Relaxed structures from a DFT study of InMe3 adsorbed on bare rutile GeO2(110)

They can include metastable forms and reference structures, such as a clean host or a free molecule. Learned potentials proposed many of the starting structures, and made any amorphous part.

A slab (C3Ge48H9InO96), relaxed in r2SCAN+rVV10 with the first 72 atoms held:
157
Lattice="10.6193 0 0 3.3333 10.0826 0 0 0 33" pbc="T T F"
O 6.471 0.84 5
O 8.796 2.521 5
O 11.121 4.201 5
O 2.828 5.881 5
O 5.153 7.562 5
O 7.479 9.242 5
Ge 5.308 0 6.067
Ge 7.633 1.681 6.067
Ge 9.959 3.361 6.067
Ge 12.284 5.041 6.067
Ge 3.99 6.722 6.067
Ge 6.316 8.402 6.067
O 8.778 0.096 6.162
O 4.163 1.584 6.163
O 11.103 1.776 6.162
O 6.489 3.264 6.163
O 2.809 3.457 6.162
O 8.814 4.944 6.163
O 5.135 5.137 6.162
O 11.139 6.625 6.163
O 7.46 6.818 6.162
O 2.846 8.305 6.163
O 9.786 8.498 6.162
O 5.171 9.986 6.163
Ge 10.618 0 6.459
Ge 2.324 1.68 6.459
Ge 4.649 3.361 6.459
Ge 6.975 5.041 6.459
Ge 9.3 6.722 6.459
Ge 11.626 8.402 6.459
O 6.47 0.84 7.44
O 8.796 2.52 7.44
O 11.121 4.2 7.44
O 2.827 5.881 7.44
O 5.153 7.561 7.44
O 7.478 9.242 7.44
O 10.617 0 8.256
O 2.323 1.68 8.256
O 4.649 3.361 8.256
O 6.974 5.041 8.256
O 9.299 6.722 8.256
O 11.625 8.402 8.256
Ge 6.47 0.84 9.282
Ge 8.795 2.52 9.282
Ge 11.121 4.2 9.282
Ge 2.827 5.881 9.282
Ge 5.152 7.561 9.282
Ge 7.478 9.242 9.282
O 8.347 0.692 9.391
O 4.593 0.988 9.39
O 10.672 2.372 9.391
O 6.918 2.668 9.39
O 2.378 4.053 9.391
O 9.244 4.349 9.39
O 4.704 5.733 9.391
O 11.569 6.029 9.39
O 7.029 7.413 9.391
O 3.276 7.71 9.39
O 9.355 9.094 9.391
O 5.601 9.39 9.39
Ge 1.161 0.84 9.512
Ge 3.486 2.52 9.512
Ge 5.811 4.201 9.512
Ge 8.137 5.881 9.512
Ge 10.462 7.562 9.512
Ge 12.788 9.242 9.512
O 10.617 -0.001 10.677
O 2.323 1.68 10.677
O 4.649 3.36 10.677
O 6.974 5.041 10.677
O 9.3 6.721 10.677
O 11.625 8.402 10.677
O 8.796 2.52 11.238
O 2.82 5.883 11.249
O 5.146 7.568 11.249
O 7.476 9.252 11.243
O 6.492 0.861 11.259
O 11.097 4.183 11.261
Ge 5.327 0.011 12.387
Ge 12.264 5.033 12.393
Ge 3.986 6.717 12.412
Ge 6.319 8.402 12.407
O 8.749 0.13 12.542
O 4.195 1.536 12.542
Ge 7.673 1.716 12.482
O 6.508 3.229 12.549
Ge 9.909 3.337 12.48
O 2.772 3.508 12.53
O 8.84 4.915 12.548
O 5.089 5.195 12.534
O 11.174 6.578 12.542
O 7.417 6.878 12.533
O 2.886 8.251 12.548
O 9.751 8.549 12.531
Ge 10.607 0.002 12.617
Ge 2.326 1.685 12.606
O 11.081 1.811 12.553
Ge 4.647 3.367 12.634
Ge 6.974 5.042 12.65
Ge 9.296 6.726 12.64
Ge 11.623 8.401 12.639
O 5.208 9.933 12.558
O 6.462 0.827 13.658
O 8.798 2.519 13.706
O 11.136 4.206 13.658
O 2.823 5.877 13.672
O 5.152 7.556 13.668
O 7.488 9.244 13.654
O 2.336 1.706 14.483
O 4.623 3.377 14.491
O 6.947 5.078 14.494
O 9.294 6.748 14.492
O 11.623 8.396 14.497
O 13.935 10.07 14.494
Ge 6.483 0.843 15.434
Ge 11.108 4.207 15.432
Ge 7.477 9.243 15.437
Ge 2.827 5.881 15.461
Ge 5.153 7.564 15.453
Ge 1.134 0.885 15.673
O 6.897 2.599 15.715
O 9.312 4.347 15.732
O 5.622 9.361 15.702
O 8.293 0.706 15.771
O 4.611 0.937 15.758
O 10.681 2.446 15.756
Ge 3.504 2.53 15.843
O 2.336 4.092 15.787
Ge 5.819 4.183 15.842
O 4.658 5.793 15.788
Ge 8.153 5.873 15.844
O 11.618 5.981 15.767
O 6.982 7.48 15.783
O 3.316 7.681 15.78
O 9.311 9.157 15.77
Ge 12.752 9.249 15.843
Ge 10.458 7.566 15.865
Ge 8.775 2.547 16.085
O 0.045 0.06 16.929
O 2.303 1.603 16.924
O 4.634 3.364 16.945
O 6.995 5.01 16.922
O 9.287 6.744 16.94
O 11.64 8.389 16.952
C 8.709 2.563 18.016
H 7.678 2.745 18.312
H 5.129 7.833 18.308
H 9.054 1.602 18.389
H 9.329 3.37 18.4
H 6.753 8.554 18.367
In 1.492 0.42 18.666
C 5.756 8.576 18.808
H 11.466 2.943 19.341
C 0.876 2.028 19.93
H 5.848 8.278 19.852
H 10.519 1.849 20.375
H 1.615 2.138 20.724

A slab (C3Ge48H9InO96), relaxed in r2SCAN+rVV10 with the first 72 atoms held:
157
Lattice="10.6193 0 0 3.3333 10.0826 0 0 0 33" pbc="T T F"
O 6.471 0.84 5
O 8.796 2.521 5
O 11.121 4.201 5
O 2.828 5.881 5
O 5.153 7.562 5
O 7.479 9.242 5
Ge 5.308 0 6.067
Ge 7.633 1.681 6.067
Ge 9.959 3.361 6.067
Ge 12.284 5.041 6.067
Ge 3.99 6.722 6.067
Ge 6.316 8.402 6.067
O 8.778 0.096 6.162
O 4.163 1.584 6.163
O 11.103 1.776 6.162
O 6.489 3.264 6.163
O 2.809 3.457 6.162
O 8.814 4.944 6.163
O 5.135 5.137 6.162
O 11.139 6.625 6.163
O 7.46 6.818 6.162
O 2.846 8.305 6.163
O 9.786 8.498 6.162
O 5.171 9.986 6.163
Ge 10.618 0 6.459
Ge 2.324 1.68 6.459
Ge 4.649 3.361 6.459
Ge 6.975 5.041 6.459
Ge 9.3 6.722 6.459
Ge 11.626 8.402 6.459
O 6.47 0.84 7.44
O 8.796 2.52 7.44
O 11.121 4.2 7.44
O 2.827 5.881 7.44
O 5.153 7.561 7.44
O 7.478 9.242 7.44
O 10.617 0 8.256
O 2.323 1.68 8.256
O 4.649 3.361 8.256
O 6.974 5.041 8.256
O 9.299 6.722 8.256
O 11.625 8.402 8.256
Ge 6.47 0.84 9.282
Ge 8.795 2.52 9.282
Ge 11.121 4.2 9.282
Ge 2.827 5.881 9.282
Ge 5.152 7.561 9.282
Ge 7.478 9.242 9.282
O 8.347 0.692 9.391
O 4.593 0.988 9.39
O 10.672 2.372 9.391
O 6.918 2.668 9.39
O 2.378 4.053 9.391
O 9.244 4.349 9.39
O 4.704 5.733 9.391
O 11.569 6.029 9.39
O 7.029 7.413 9.391
O 3.276 7.71 9.39
O 9.355 9.094 9.391
O 5.601 9.39 9.39
Ge 1.161 0.84 9.512
Ge 3.486 2.52 9.512
Ge 5.811 4.201 9.512
Ge 8.137 5.881 9.512
Ge 10.462 7.562 9.512
Ge 12.788 9.242 9.512
O 10.617 -0.001 10.677
O 2.323 1.68 10.677
O 4.649 3.36 10.677
O 6.974 5.041 10.677
O 9.3 6.721 10.677
O 11.625 8.402 10.677
O 6.473 0.843 11.245
O 11.12 4.202 11.244
O 5.151 7.556 11.245
O 7.48 9.238 11.25
O 8.819 2.538 11.258
O 2.806 5.86 11.26
Ge 5.311 0.001 12.41
Ge 7.651 1.689 12.387
Ge 3.971 6.712 12.389
Ge 6.31 8.402 12.409
O 8.742 0.145 12.54
O 4.205 1.526 12.534
O 6.525 3.217 12.538
Ge 10.004 3.387 12.48
O 2.785 3.493 12.548
O 8.833 4.907 12.548
Ge 12.242 5.01 12.485
O 5.102 5.186 12.543
O 11.169 6.591 12.541
O 7.417 6.872 12.546
O 2.88 8.255 12.533
O 9.745 8.555 12.539
O 5.213 9.927 12.536
O 11.076 1.809 12.55
Ge 4.647 3.355 12.621
Ge 6.973 5.042 12.614
Ge 9.305 6.72 12.623
Ge 11.625 8.403 12.64
Ge 3.334 10.079 12.639
Ge 2.322 1.68 12.652
O 6.472 0.843 13.663
O 8.781 2.518 13.652
O 11.115 4.204 13.719
O 2.84 5.891 13.659
O 5.147 7.561 13.661
O 7.477 9.242 13.672
O 2.348 1.647 14.499
O 4.66 3.345 14.476
O 6.965 5.042 14.498
O 9.299 6.738 14.475
O 11.628 8.41 14.495
O 3.339 10.056 14.492
Ge 6.47 0.833 15.449
Ge 8.805 2.515 15.422
Ge 2.825 5.875 15.434
Ge 5.152 7.564 15.446
Ge 7.481 9.242 15.458
O 10.604 2.382 15.724
O 6.951 2.623 15.746
O 2.406 4.119 15.736
Ge 8.168 5.886 15.738
O 8.299 0.744 15.761
Ge 1.141 0.852 15.844
O 4.635 0.934 15.786
Ge 5.785 4.177 15.777
O 9.21 4.272 15.793
O 4.689 5.78 15.752
O 11.641 6.013 15.755
O 7.001 7.449 15.754
Ge 10.499 7.547 15.849
O 3.326 7.647 15.777
O 9.316 9.133 15.772
O 5.65 9.329 15.792
Ge 3.473 2.533 15.852
Ge 12.792 9.24 15.861
Ge 11.136 4.187 16.057
O 2.294 1.714 16.933
O 4.683 3.353 16.931
O 6.958 5.067 16.92
O 9.301 6.675 16.908
O 11.618 8.42 16.947
O 3.335 10.074 16.94
C 11.133 4.193 18.002
H 8.552 1.991 18.283
H 10.626 5.101 18.332
H 10.645 3.289 18.365
H 1.541 4.192 18.362
H 6.79 2.062 18.546
In 7.698 4.541 18.848
C 7.759 2.41 18.905
H 8.451 7.042 19.274
C 7.753 6.421 19.832
H 6.755 6.857 19.775
H 7.919 2.065 19.926
H 8.058 6.334 20.872

A slab (C3Ge48H9InO96), relaxed in r2SCAN+rVV10 with the first 72 atoms held:
157
Lattice="10.6193 0 0 3.3333 10.0826 0 0 0 33" pbc="T T F"
O 6.471 0.84 5
O 8.796 2.521 5
O 11.121 4.201 5
O 2.828 5.881 5
O 5.153 7.562 5
O 7.479 9.242 5
Ge 5.308 0 6.067
Ge 7.633 1.681 6.067
Ge 9.959 3.361 6.067
Ge 12.284 5.041 6.067
Ge 3.99 6.722 6.067
Ge 6.316 8.402 6.067
O 8.778 0.096 6.162
O 4.163 1.584 6.163
O 11.103 1.776 6.162
O 6.489 3.264 6.163
O 2.809 3.457 6.162
O 8.814 4.944 6.163
O 5.135 5.137 6.162
O 11.139 6.625 6.163
O 7.46 6.818 6.162
O 2.846 8.305 6.163
O 9.786 8.498 6.162
O 5.171 9.986 6.163
Ge 10.618 0 6.459
Ge 2.324 1.68 6.459
Ge 4.649 3.361 6.459
Ge 6.975 5.041 6.459
Ge 9.3 6.722 6.459
Ge 11.626 8.402 6.459
O 6.47 0.84 7.44
O 8.796 2.52 7.44
O 11.121 4.2 7.44
O 2.827 5.881 7.44
O 5.153 7.561 7.44
O 7.478 9.242 7.44
O 10.617 0 8.256
O 2.323 1.68 8.256
O 4.649 3.361 8.256
O 6.974 5.041 8.256
O 9.299 6.722 8.256
O 11.625 8.402 8.256
Ge 6.47 0.84 9.282
Ge 8.795 2.52 9.282
Ge 11.121 4.2 9.282
Ge 2.827 5.881 9.282
Ge 5.152 7.561 9.282
Ge 7.478 9.242 9.282
O 8.347 0.692 9.391
O 4.593 0.988 9.39
O 10.672 2.372 9.391
O 6.918 2.668 9.39
O 2.378 4.053 9.391
O 9.244 4.349 9.39
O 4.704 5.733 9.391
O 11.569 6.029 9.39
O 7.029 7.413 9.391
O 3.276 7.71 9.39
O 9.355 9.094 9.391
O 5.601 9.39 9.39
Ge 1.161 0.84 9.512
Ge 3.486 2.52 9.512
Ge 5.811 4.201 9.512
Ge 8.137 5.881 9.512
Ge 10.462 7.562 9.512
Ge 12.788 9.242 9.512
O 10.617 -0.001 10.677
O 2.323 1.68 10.677
O 4.649 3.36 10.677
O 6.974 5.041 10.677
O 9.3 6.721 10.677
O 11.625 8.402 10.677
O 6.469 0.834 11.245
O 8.798 2.516 11.25
O 11.124 4.204 11.245
O 5.152 7.562 11.245
O 2.851 5.898 11.257
O 7.457 9.22 11.26
Ge 7.628 1.679 12.409
Ge 9.962 3.362 12.409
Ge 1.683 5.049 12.387
Ge 8.622 10.072 12.389
O 8.735 0.149 12.546
O 4.198 1.533 12.532
O 11.063 1.833 12.539
O 6.53 3.205 12.536
O 2.774 3.506 12.54
O 8.857 4.886 12.534
O 11.177 6.578 12.538
Ge 4.036 6.747 12.48
O 7.436 6.854 12.549
O 2.865 8.267 12.548
Ge 6.274 8.371 12.486
O 9.754 8.546 12.543
O 5.201 9.951 12.54
Ge 2.324 1.681 12.64
Ge 4.652 3.356 12.639
O 5.108 5.169 12.551
Ge 9.299 6.716 12.621
Ge 11.624 8.402 12.615
Ge 3.337 10.08 12.623
Ge 6.974 5.04 12.651
O 6.466 0.839 13.661
O 8.795 2.52 13.672
O 11.123 4.203 13.662
O 2.813 5.879 13.652
O 5.147 7.565 13.72
O 7.492 9.252 13.659
O 10.617 0.015 14.475
O 2.327 1.687 14.494
O 4.658 3.332 14.492
O 7 5.006 14.499
O 9.312 6.705 14.477
O 11.616 8.402 14.499
Ge 6.471 0.842 15.446
Ge 11.121 4.193 15.448
Ge 2.837 5.875 15.422
Ge 7.478 9.235 15.435
Ge 8.799 2.519 15.457
O 4.637 5.741 15.721
O 11.602 5.982 15.745
O 7.059 7.478 15.733
Ge 12.819 9.247 15.738
O 8.319 0.726 15.754
Ge 1.198 0.825 15.848
O 4.645 0.925 15.777
O 10.635 2.41 15.771
O 6.969 2.606 15.793
O 2.332 4.103 15.757
Ge 5.794 4.212 15.843
O 9.286 4.294 15.785
Ge 10.437 7.537 15.779
O 3.243 7.631 15.796
O 9.342 9.14 15.753
O 5.675 9.373 15.754
Ge 3.492 2.517 15.86
Ge 8.125 5.893 15.852
Ge 5.17 7.546 16.051
O 2.318 1.698 16.946
O 4.653 3.352 16.939
O 6.946 5.075 16.932
O 9.335 6.712 16.931
O 11.613 8.425 16.923
O 3.335 10.034 16.907
C 5.171 7.553 17.997
H 2.63 5.308 18.243
H 4.667 8.462 18.329
H 4.683 6.649 18.361
H 6.199 7.55 18.355
H 11.49 5.382 18.52
In 12.407 7.864 18.823
C 12.463 5.732 18.869
H 9.823 0.281 19.277
H 8.163 0.061 19.877
H 2.012 5.388 19.889
C 12.499 9.717 19.857
H 12.87 9.6 20.872

A slab (C3Ge48H9InO96), relaxed in r2SCAN+rVV10 with the first 72 atoms held:
157
Lattice="10.6193 0 0 3.3333 10.0826 0 0 0 33" pbc="T T F"
O 6.471 0.84 5
O 8.796 2.521 5
O 11.121 4.201 5
O 2.828 5.881 5
O 5.153 7.562 5
O 7.479 9.242 5
Ge 5.308 0 6.067
Ge 7.633 1.681 6.067
Ge 9.959 3.361 6.067
Ge 12.284 5.041 6.067
Ge 3.99 6.722 6.067
Ge 6.316 8.402 6.067
O 8.778 0.096 6.162
O 4.163 1.584 6.163
O 11.103 1.776 6.162
O 6.489 3.264 6.163
O 2.809 3.457 6.162
O 8.814 4.944 6.163
O 5.135 5.137 6.162
O 11.139 6.625 6.163
O 7.46 6.818 6.162
O 2.846 8.305 6.163
O 9.786 8.498 6.162
O 5.171 9.986 6.163
Ge 10.618 0 6.459
Ge 2.324 1.68 6.459
Ge 4.649 3.361 6.459
Ge 6.975 5.041 6.459
Ge 9.3 6.722 6.459
Ge 11.626 8.402 6.459
O 6.47 0.84 7.44
O 8.796 2.52 7.44
O 11.121 4.2 7.44
O 2.827 5.881 7.44
O 5.153 7.561 7.44
O 7.478 9.242 7.44
O 10.617 0 8.256
O 2.323 1.68 8.256
O 4.649 3.361 8.256
O 6.974 5.041 8.256
O 9.299 6.722 8.256
O 11.625 8.402 8.256
Ge 6.47 0.84 9.282
Ge 8.795 2.52 9.282
Ge 11.121 4.2 9.282
Ge 2.827 5.881 9.282
Ge 5.152 7.561 9.282
Ge 7.478 9.242 9.282
O 8.347 0.692 9.391
O 4.593 0.988 9.39
O 10.672 2.372 9.391
O 6.918 2.668 9.39
O 2.378 4.053 9.391
O 9.244 4.349 9.39
O 4.704 5.733 9.391
O 11.569 6.029 9.39
O 7.029 7.413 9.391
O 3.276 7.71 9.39
O 9.355 9.094 9.391
O 5.601 9.39 9.39
Ge 1.161 0.84 9.512
Ge 3.486 2.52 9.512
Ge 5.811 4.201 9.512
Ge 8.137 5.881 9.512
Ge 10.462 7.562 9.512
Ge 12.788 9.242 9.512
O 10.617 -0.001 10.677
O 2.323 1.68 10.677
O 4.649 3.36 10.677
O 6.974 5.041 10.677
O 9.3 6.721 10.677
O 11.625 8.402 10.677
O 8.794 2.521 11.245
O 2.823 5.879 11.244
O 5.156 7.558 11.25
O 7.484 9.241 11.245
O 6.497 0.853 11.26
O 11.097 4.183 11.258
Ge 5.322 0.014 12.389
Ge 12.27 5.026 12.387
Ge 3.987 6.718 12.409
Ge 6.317 8.406 12.409
O 8.751 0.13 12.549
O 4.2 1.534 12.532
Ge 7.675 1.709 12.486
O 6.511 3.225 12.541
Ge 9.919 3.325 12.48
O 2.773 3.505 12.54
O 8.843 4.914 12.548
O 5.093 5.193 12.539
O 11.172 6.575 12.538
O 7.423 6.875 12.546
O 2.887 8.246 12.534
O 9.749 8.543 12.543
O 5.213 9.927 12.536
Ge 2.326 1.675 12.639
O 11.081 1.812 12.551
Ge 4.648 3.36 12.64
Ge 6.974 5.034 12.623
Ge 9.299 6.722 12.615
Ge 11.63 8.401 12.621
Ge 10.618 0 12.651
O 6.456 0.83 13.659
O 8.794 2.527 13.72
O 11.127 4.213 13.651
O 2.824 5.88 13.662
O 5.153 7.562 13.672
O 7.481 9.246 13.661
O 2.347 1.663 14.492
O 4.64 3.359 14.494
O 6.959 5.046 14.475
O 9.301 6.73 14.499
O 11.636 8.385 14.476
O 3.355 10.047 14.499
Ge 6.477 0.838 15.435
Ge 11.123 4.189 15.422
Ge 2.834 5.879 15.448
Ge 7.476 9.242 15.446
Ge 5.153 7.558 15.458
O 8.276 0.685 15.733
O 10.685 2.439 15.721
Ge 8.122 5.853 15.739
O 11.603 5.984 15.744
Ge 1.155 0.861 15.843
O 4.637 0.919 15.777
O 6.911 2.593 15.755
O 2.345 4.113 15.757
Ge 5.814 4.16 15.849
O 9.329 4.356 15.796
O 4.68 5.781 15.771
O 7.006 7.451 15.755
Ge 10.493 7.578 15.779
O 3.314 7.653 15.785
O 9.315 9.121 15.753
O 5.644 9.323 15.793
Ge 3.487 2.514 15.86
Ge 12.78 9.257 15.852
Ge 8.805 2.499 16.052
O 10.594 0.037 16.932
O 2.329 1.673 16.939
O 4.633 3.372 16.946
O 7.018 5.023 16.907
O 9.281 6.741 16.923
O 11.623 8.365 16.931
C 8.799 2.5 17.997
H 11.732 4.214 18.241
H 8.095 3.265 18.33
H 8.478 1.523 18.356
H 9.81 2.678 18.361
H 12.215 5.908 18.516
In 9.572 5.818 18.824
C 11.579 5.095 18.867
H 6.965 5.887 19.282
H 11.854 4.828 19.886
C 7.784 6.314 19.857
H 7.692 7.401 19.869
H 7.781 5.933 20.876

A slab (C3Ge48H9InO96), relaxed in r2SCAN+rVV10 with the first 72 atoms held:
157
Lattice="10.6193 0 0 3.3333 10.0826 0 0 0 33" pbc="T T F"
O 6.471 0.84 5
O 8.796 2.521 5
O 11.121 4.201 5
O 2.828 5.881 5
O 5.153 7.562 5
O 7.479 9.242 5
Ge 5.308 0 6.067
Ge 7.633 1.681 6.067
Ge 9.959 3.361 6.067
Ge 12.284 5.041 6.067
Ge 3.99 6.722 6.067
Ge 6.316 8.402 6.067
O 8.778 0.096 6.162
O 4.163 1.584 6.163
O 11.103 1.776 6.162
O 6.489 3.264 6.163
O 2.809 3.457 6.162
O 8.814 4.944 6.163
O 5.135 5.137 6.162
O 11.139 6.625 6.163
O 7.46 6.818 6.162
O 2.846 8.305 6.163
O 9.786 8.498 6.162
O 5.171 9.986 6.163
Ge 10.618 0 6.459
Ge 2.324 1.68 6.459
Ge 4.649 3.361 6.459
Ge 6.975 5.041 6.459
Ge 9.3 6.722 6.459
Ge 11.626 8.402 6.459
O 6.47 0.84 7.44
O 8.796 2.52 7.44
O 11.121 4.2 7.44
O 2.827 5.881 7.44
O 5.153 7.561 7.44
O 7.478 9.242 7.44
O 10.617 0 8.256
O 2.323 1.68 8.256
O 4.649 3.361 8.256
O 6.974 5.041 8.256
O 9.299 6.722 8.256
O 11.625 8.402 8.256
Ge 6.47 0.84 9.282
Ge 8.795 2.52 9.282
Ge 11.121 4.2 9.282
Ge 2.827 5.881 9.282
Ge 5.152 7.561 9.282
Ge 7.478 9.242 9.282
O 8.347 0.692 9.391
O 4.593 0.988 9.39
O 10.672 2.372 9.391
O 6.918 2.668 9.39
O 2.378 4.053 9.391
O 9.244 4.349 9.39
O 4.704 5.733 9.391
O 11.569 6.029 9.39
O 7.029 7.413 9.391
O 3.276 7.71 9.39
O 9.355 9.094 9.391
O 5.601 9.39 9.39
Ge 1.161 0.84 9.512
Ge 3.486 2.52 9.512
Ge 5.811 4.201 9.512
Ge 8.137 5.881 9.512
Ge 10.462 7.562 9.512
Ge 12.788 9.242 9.512
O 10.617 -0.001 10.677
O 2.323 1.68 10.677
O 4.649 3.36 10.677
O 6.974 5.041 10.677
O 9.3 6.721 10.677
O 11.625 8.402 10.677
O 8.794 2.521 11.245
O 2.823 5.879 11.244
O 5.156 7.558 11.25
O 7.484 9.241 11.245
O 6.497 0.853 11.26
O 11.097 4.183 11.257
Ge 5.323 0.014 12.389
Ge 12.27 5.026 12.386
Ge 3.987 6.718 12.409
Ge 6.317 8.406 12.409
O 8.751 0.13 12.549
O 4.2 1.534 12.532
Ge 7.675 1.709 12.486
O 6.512 3.225 12.54
Ge 9.919 3.325 12.48
O 2.773 3.505 12.54
O 8.844 4.914 12.548
O 5.093 5.193 12.539
O 11.172 6.575 12.538
O 7.423 6.875 12.546
O 2.887 8.246 12.534
O 9.749 8.543 12.543
O 5.213 9.927 12.535
Ge 2.326 1.675 12.639
O 11.081 1.812 12.551
Ge 4.648 3.36 12.64
Ge 6.974 5.034 12.623
Ge 9.299 6.722 12.615
Ge 11.63 8.401 12.621
Ge 10.618 0 12.651
O 6.456 0.83 13.659
O 8.794 2.527 13.72
O 11.127 4.213 13.651
O 2.824 5.88 13.662
O 5.153 7.562 13.671
O 7.481 9.246 13.661
O 2.347 1.663 14.492
O 4.641 3.359 14.494
O 6.96 5.046 14.475
O 9.301 6.73 14.499
O 11.636 8.385 14.476
O 3.356 10.047 14.499
Ge 6.477 0.838 15.435
Ge 11.124 4.189 15.422
Ge 2.834 5.878 15.448
Ge 7.476 9.242 15.446
Ge 5.153 7.558 15.457
O 8.276 0.685 15.734
O 10.685 2.439 15.721
Ge 8.122 5.853 15.74
O 11.603 5.984 15.744
Ge 1.155 0.86 15.843
O 4.637 0.919 15.777
O 6.911 2.593 15.755
O 2.345 4.113 15.757
Ge 5.814 4.16 15.848
O 9.329 4.356 15.796
O 4.68 5.781 15.77
O 7.006 7.451 15.755
Ge 10.493 7.578 15.778
O 3.314 7.652 15.785
O 9.315 9.121 15.753
O 5.644 9.323 15.793
Ge 3.487 2.514 15.86
Ge 12.78 9.257 15.852
Ge 8.805 2.499 16.053
O 10.594 0.037 16.932
O 2.329 1.673 16.939
O 4.633 3.371 16.946
O 7.017 5.022 16.907
O 9.282 6.741 16.924
O 11.623 8.365 16.931
C 8.802 2.504 17.998
H 8.094 3.265 18.331
H 11.757 4.235 18.25
H 8.491 1.525 18.36
H 9.814 2.691 18.358
H 12.22 5.938 18.509
In 9.581 5.821 18.825
C 11.595 5.12 18.868
H 6.971 5.874 19.28
H 11.876 4.866 19.89
C 7.789 6.292 19.864
H 7.693 7.377 19.9
H 7.788 5.889 20.874

A slab (C3Ge48H9InO96), relaxed in r2SCAN+rVV10 with the first 72 atoms held:
157
Lattice="10.6193 0 0 3.3333 10.0826 0 0 0 33" pbc="T T F"
O 6.471 0.84 5
O 8.796 2.521 5
O 11.121 4.201 5
O 2.828 5.881 5
O 5.153 7.562 5
O 7.479 9.242 5
Ge 5.308 0 6.067
Ge 7.633 1.681 6.067
Ge 9.959 3.361 6.067
Ge 12.284 5.041 6.067
Ge 3.99 6.722 6.067
Ge 6.316 8.402 6.067
O 8.778 0.096 6.162
O 4.163 1.584 6.163
O 11.103 1.776 6.162
O 6.489 3.264 6.163
O 2.809 3.457 6.162
O 8.814 4.944 6.163
O 5.135 5.137 6.162
O 11.139 6.625 6.163
O 7.46 6.818 6.162
O 2.846 8.305 6.163
O 9.786 8.498 6.162
O 5.171 9.986 6.163
Ge 10.618 0 6.459
Ge 2.324 1.68 6.459
Ge 4.649 3.361 6.459
Ge 6.975 5.041 6.459
Ge 9.3 6.722 6.459
Ge 11.626 8.402 6.459
O 6.47 0.84 7.44
O 8.796 2.52 7.44
O 11.121 4.2 7.44
O 2.827 5.881 7.44
O 5.153 7.561 7.44
O 7.478 9.242 7.44
O 10.617 0 8.256
O 2.323 1.68 8.256
O 4.649 3.361 8.256
O 6.974 5.041 8.256
O 9.299 6.722 8.256
O 11.625 8.402 8.256
Ge 6.47 0.84 9.282
Ge 8.795 2.52 9.282
Ge 11.121 4.2 9.282
Ge 2.827 5.881 9.282
Ge 5.152 7.561 9.282
Ge 7.478 9.242 9.282
O 8.347 0.692 9.391
O 4.593 0.988 9.39
O 10.672 2.372 9.391
O 6.918 2.668 9.39
O 2.378 4.053 9.391
O 9.244 4.349 9.39
O 4.704 5.733 9.391
O 11.569 6.029 9.39
O 7.029 7.413 9.391
O 3.276 7.71 9.39
O 9.355 9.094 9.391
O 5.601 9.39 9.39
Ge 1.161 0.84 9.512
Ge 3.486 2.52 9.512
Ge 5.811 4.201 9.512
Ge 8.137 5.881 9.512
Ge 10.462 7.562 9.512
Ge 12.788 9.242 9.512
O 10.617 -0.001 10.677
O 2.323 1.68 10.677
O 4.649 3.36 10.677
O 6.974 5.041 10.677
O 9.3 6.721 10.677
O 11.625 8.402 10.677
O 6.467 0.835 11.249
O 8.798 2.515 11.249
O 11.128 4.198 11.243
O 5.151 7.564 11.239
O 2.853 5.898 11.26
O 7.452 9.227 11.261
Ge 7.626 1.679 12.412
Ge 9.958 3.366 12.407
Ge 1.68 5.057 12.388
Ge 8.626 10.067 12.393
O 8.737 0.153 12.545
O 4.198 1.534 12.533
O 6.528 3.205 12.537
O 2.774 3.504 12.539
O 8.856 4.886 12.537
O 5.106 5.169 12.547
O 11.176 6.577 12.534
Ge 4.036 6.749 12.482
O 7.439 6.854 12.546
O 2.867 8.268 12.545
Ge 6.276 8.364 12.481
O 9.751 8.548 12.538
Ge 2.328 1.683 12.606
O 11.064 1.83 12.555
Ge 4.653 3.359 12.635
Ge 9.301 6.718 12.64
Ge 11.622 8.402 12.638
O 5.196 9.956 12.557
Ge 13.948 10.074 12.617
Ge 6.973 5.043 12.65
O 6.464 0.837 13.672
O 8.79 2.521 13.667
O 11.126 4.209 13.654
O 2.814 5.874 13.659
O 5.153 7.562 13.707
O 7.49 9.253 13.658
O 2.347 1.693 14.484
O 4.651 3.34 14.492
O 6.993 5.012 14.496
O 9.317 6.714 14.492
O 11.612 8.408 14.496
O 13.928 10.08 14.492
Ge 11.12 4.202 15.437
Ge 2.832 5.894 15.435
Ge 7.478 9.23 15.432
Ge 6.467 0.842 15.461
Ge 8.796 2.523 15.453
Ge 1.192 0.804 15.671
O 10.648 2.404 15.704
O 4.625 5.741 15.738
O 7.044 7.484 15.746
O 5.669 9.382 15.733
O 8.33 0.742 15.784
O 4.614 0.938 15.783
Ge 3.497 2.537 15.845
O 6.957 2.608 15.783
O 2.332 4.088 15.764
Ge 5.793 4.216 15.845
O 9.29 4.287 15.776
Ge 8.131 5.903 15.846
O 11.613 5.971 15.767
O 3.267 7.66 15.754
O 9.322 9.159 15.771
Ge 12.779 9.21 15.84
Ge 10.462 7.559 15.864
Ge 5.161 7.549 16.081
O 0.072 0.022 16.927
O 2.241 1.682 16.927
O 4.647 3.343 16.946
O 6.955 5.063 16.923
O 9.318 6.703 16.94
O 11.617 8.421 16.952
C 5.171 7.506 18.011
H 9.023 2.436 18.276
H 10.221 3.747 18.348
H 5.415 6.49 18.314
H 4.192 7.804 18.382
H 5.935 8.183 18.385
In 0.84 1.297 18.658
C 9.924 2.793 18.783
H 3.075 0.052 19.518
H 9.661 2.971 19.826
C 2.121 0.243 20.006
H 5.013 9.386 20.331
H 2.291 0.875 20.878
